DFT results

V₃TeI₄Cl₃ (Cm) | r2SCAN+U+rVV10 | in-plane electron mass 3.0 m₀ | density of states effective mass for electrons 3.3 m₀ | conduction band effective density of states Nc at room temperature 1.5e+20 per cm³ | gap to the next-higher conduction band in the same spin channel 0.02 eV | E_CBM(opposite spin) − E_CBM 1.53 eV | mh* 3.4 m₀
AgMnBr5 (P1) | r2SCAN+U+rVV10 | in-plane electron mass 17 m₀ | density of states effective mass for electrons 9.3 m₀ | conduction band effective density of states Nc at room temperature 7.1e+20 per cm³ | gap to the next-higher conduction band in the same spin channel 0.02 eV | mh* 7.6 m₀ | hole mass mh along the layers 8.0 m₀
C₈H₆Cl₂Cu₂N₄ (P2₁/c) | r2SCAN+rVV10 | in-plane electron mass 3.4 m₀ | density of states effective mass for electrons 5.6 m₀ | conduction band effective density of states Nc at room temperature 3.4e+20 per cm³ | energy offset of the second conduction band from the first 0.00 eV | mh* 14 m₀ | hole mass mh along the layers 11 m₀
niobium oxytrifluoride (Aem2) | r2SCAN+rVV10 | in-plane electron mass 0.56 m₀ | density of states effective mass for electrons 2.3 m₀ | conduction band effective density of states Nc at room temperature 8.6e+19 per cm³ | energy offset of the second conduction band from the first 1.07 eV | mh* 1.6 m₀ | hole mass mh along the layers 1.1 m₀
Mg3In2F8 (C2/m) | r2SCAN+rVV10 | in-plane electron mass 0.63 m₀ | density of states effective mass for electrons 2.0 m₀ | conduction band effective density of states Nc at room temperature 7e+19 per cm³ | energy offset of the second conduction band from the first 0.01 eV | mh* 1.4 m₀ | hole mass mh along the layers 1.1 m₀
lithium metaarsenite (P2₁/c) | r2SCAN+rVV10 | in-plane electron mass 1.4 m₀ | density of states effective mass for electrons 4.8 m₀ | conduction band effective density of states Nc at room temperature 2.7e+20 per cm³ | energy offset of the second conduction band from the first 0.00 eV | mh* 2.6 m₀ | hole mass mh along the layers 8.5 m₀
C₃H₅AgOS₂ (P2₁/c) | r2SCAN+rVV10 | in-plane electron mass 1.5 m₀ | density of states effective mass for electrons 6.4 m₀ | conduction band effective density of states Nc at room temperature 4.1e+20 per cm³ | energy offset of the second conduction band from the first 0.00 eV | mh* 3.0 m₀ | hole mass mh along the layers 2.0 m₀
Ti₂IBr₃ (Pmn2₁) | r2SCAN+U+rVV10 | in-plane electron mass 3.7 m₀ | density of states effective mass for electrons 5.9 m₀ | conduction band effective density of states Nc at room temperature 3.6e+20 per cm³ | gap to the next-higher conduction band in the same spin channel 0.01 eV | mh* 8.7 m₀ | hole mass mh along the layers 5.8 m₀
C₁₆H₈Ag₂F₆N₂O₄ (C2/c) | r2SCAN+rVV10 | in-plane electron mass 2.4 m₀ | density of states effective mass for electrons 7.3 m₀ | conduction band effective density of states Nc at room temperature 5e+20 per cm³ | energy offset of the second conduction band from the first 0.00 eV | mh* 5.2 m₀ | hole mass mh along the layers 3.5 m₀
C₄H₆MnN₆O₃ (P2₁/c) | r2SCAN+rVV10 | in-plane electron mass 3.2 m₀ | density of states effective mass for electrons 5.8 m₀ | conduction band effective density of states Nc at room temperature 3.5e+20 per cm³ | gap to the next-higher conduction band in the same spin channel 0.08 eV | density-of-states mass md* for holes 21 m₀ | 300 K effective density of valence-band states NV 2.5e+21 per cm³
BeH2Br2 (C2/c) | r2SCAN+rVV10 | in-plane electron mass 0.35 m₀ | density of states effective mass for electrons 1.4 m₀ | conduction band effective density of states Nc at room temperature 4.1e+19 per cm³ | energy offset of the second conduction band from the first 0.00 eV | mh* 1.3 m₀ | hole mass mh along the layers 0.89 m₀
NiHfSnS₃ (Cmcm) | r2SCAN+rVV10 | in-plane electron mass 0.39 m₀ | density of states effective mass for electrons 1.2 m₀ | conduction band effective density of states Nc at room temperature 3.2e+19 per cm³ | energy offset of the second conduction band from the first 0.12 eV | mh* 0.63 m₀ | hole mass mh along the layers 0.69 m₀